Simulation summary

Within r2SCAN+rVV10, a two-dimensional (2D) nanosheet of CaGe2P2 in R-3m (number of layers: 1) is found to have an ionization potential (IP) of 4.96 eV. Within MACE-MPA-0 (machine-learned potential), AgPd8Fe2 in C2/m is found to have a min. optical phonon freq. at Γ (imag. as negative) of 85.36 cm-1. The point defect Pb_Hf in Hf2Si in I4/mcm (1-in-16 replacement) was studied in HSE12s, where its mean density of states in a window of roughly ±0.4 eV centred on EF equals 0.350 states/eV per atom. Within r2SCAN meta-GGA, the neutral point defect O_i in NbBiSr2O6 in R3 (calculated in a cell of 30 atoms) is found to have a median optical transition energy E_med of 6.769 eV. SnSi3C2Ge2 in P3m1 was studied in GGA-PBEsol, where its θD from elastic constants equals 473.2 K. Within HSE06+D3, LaPtI in P-3m1 is found to have a unit-cell edge length a of 4.397 Å, a unit cell dimension c of 11.71 Å, a theoretical density of 7.803 g/cm^3, an average distance from each atom to its closest neighbor of 2.989 Å and a mean layer spacing of 11.71 Å. Within PET-OMat-S (machine-learned potential), the point defect Zr_Hf (site 2 of 2) in Hf2AsP in R3m (1-in-26 replacement) is found to have a ΔE_sub of -0.28 eV. Within r2SCAN meta-GGA, the neutral point defect V_Nb (site 3 of 3) in Ru3Nb5 in P4/mmm (calculated in a cell of 32 atoms) is found to have a mean density of states in a window of roughly ±0.4 eV centred on EF of 0.954 states/eV per atom. Within r2SCAN meta-GGA, the neutral point defect N_i in Al6GaAg2 in C2/m (calculated in a cell of 27 atoms) is found to have a largest displacement of a host atom of 0.368 Å. The (110) surface of RhWV2 in P4/mmm (thickness t = 8.6 Å) was studied in DFT-LDA (remark: doubtful: it includes the strain energy of another functional's geometry), where its γ_surf equals 3.04 J m⁻². The (010) surface of VCuO3 in Cm (thickness t = 11.0 Å) was studied in r2SCAN meta-GGA, where its conduction band minimum below the vacuum level equals 4.62 eV. CaAgTeI in C2/m was studied in DFT-LDA, where its computed band-gap energy equals 1.88 eV. Al4InCo5 in P4/mmm was studied in HSE06 hybrid DFT (remark: doubtful: it includes the strain energy of another functional's geometry), where its formation enthalpy equals -0.27 eV per atom. Ba3Sr3Ca in P63/m was studied in r2SCAN+SOC, where its computed band-gap energy equals 0.00 eV. InPd3 in Pm-3m was studied in HSE06 hybrid DFT, where its mean density of states in a window of roughly ±0.4 eV centred on EF equals 0.469 states/eV per atom. Within SevenNet-0 (machine-learned potential), the neutral point defect O_i in Pb2CsF5 in I4/mmm (supercell size: 32 atoms, reference: pure elements) is found to have a defect formation energy of 0.99 eV. Within r2SCAN meta-GGA, ZnCd2S3 in P63mc is found to have an atomic volume of 23.4 Å³ per atom. Within r2SCAN meta-GGA, the point defect Ta_Pt in fluorite-type Sn2Pt (1-in-8 replacement) is found to have a mean density of states in a window of roughly ±0.4 eV centred on EF of 0.404 states/eV per atom. The (110) surface of AgScY2 in P4/mmm (thickness t = 9.9 Å) was studied in HSE06 hybrid DFT (remark: doubtful: it includes the strain energy of another functional's geometry), where its γ_surf equals 0.92 J m⁻². Within DD-PBE0, HfSn2S6 in P-3m1 is found to have a computed widest gap in the density of states around EF of 1.922 eV and a computed occupied-unoccupied gap of 1.922 eV. In3Al3PAs5 in P1 was studied in HSE06 hybrid DFT, where its mean nearest-neighbour (NN) distance of aluminum for a coordination number of 4 equals 2.459 Å. The point defect Ge_Sn in SnPb5S5Se in P3m1 (1-in-4 replacement) was studied in SevenNet-0 (machine-learned potential), where its ΔE_sub equals 0.43 eV. Within GGA-PBEsol, ReCoSr2O6 in P21/c (remark: not the ground state) is found to have a maximum local spin moment of 2.243 Bohr magnetons. The (100) surface of SnGa2AuSr in Imm2 (thickness t = 4.4 Å) was studied in mBEEF, where its work function φ equals 4.04 eV. The (001) surface of Ni2Pt2CoMn in P2/m (thickness t = 12.7 Å) was studied in HSE06 hybrid DFT, where its work function φ equals 4.59 eV. Ca substituting for Sn in Cd2SnO4 in Pbam (1 in 4) was studied in vdW-DF-cx, where its computed widest gap in the density of states around EF equals 0.897 eV and its computed occupied-unoccupied gap equals 0.000 eV. In3NiPd in P-3m1 was studied in GGA-PBEsol (remark: without LO-TO splitting), where its highest Γ-point phonon frequency equals 214 cm-1. Within GGA-PBEsol, Ir3CuAg2Ni in Cm is found to have an atomic volume of 13.9 Å³ per atom. Within HISS, the (11-20) surface of Ba4N2HBr in R-3m (thickness t = 10.0 Å) is found to have a computed smallest valence-to-conduction band gap at the same k-point of 1.740 eV. Within PET-OMat-S (machine-learned potential), Ti3Ru2Pt in P4/mmm is found to have a modulus of rigidity (Hill average) of 57.60 GPa, an isotropic Young's modulus in the Voigt–Reuss–Hill (VRH) scheme of 157.4 GPa, a c11 of 274.9 GPa, a c12 of 140.8 GPa, a c13 of 176.8 GPa and a c33 of 227.0 GPa. A neutral O vacancy (next to 2 Cr) in Ba3ZrCr2O9 in P-3m1 (30-atom cell, from the pure elements) was studied in GGA-PBEsol, where its defect formation energy equals 3.61 eV. Al7Cu in P4/mmm was studied in GGA-PBEsol (remark: doubtful), where its mean density of states in a window of roughly ±0.4 eV centred on EF equals 0.356 states/eV per atom.